Simulation summary

Formula & Method & Remark & 0 K dissociation energy [eV] \\
\hline
gas-phase dissociation B(SiMe3)Cl2⁻ → B(SiMe3)Cl⁻ + Cl & ωB97M-V//ωB97X-D3(BJ) & not checked against measurements; a ground state's spin is unsure & 5.07 \\
gas-phase dissociation GaMeBr⁻ → GaBr + CH3⁻ & ωB97M-V//ωB97X-D3(BJ) & not checked against measurements & 2.79 \\